Calculated properties

Calculations on MoRuSi in F-43m, no. 216 with r²SCAN yield an atomic volume of 16.1 Å³ per atom.

With revPBE, we obtain for HfO$_{6}$Pb$_{2}$Ti in P4mm, no. 99 (remark: doubtful: it includes the strain energy of another functional's geometry) an enthalpy of formation of -2.25 eV per atom.

Calculations on Ge3S2Se in P-3m1 with PET-OMAD-S (machine-learned potential) yield an enthalpy of formation of -0.26 eV per atom.

With MACE-MPA-0 (machine-learned potential), we obtain for GaIn$_{2}$P$_{3}$ in P3m1, no. 156 (+1% biaxial strain parallel to (0001)) a strain energy E$_{s}$ of 2.053 meV/atom and a mean biaxial stress (tension positive) of 1.308 GPa.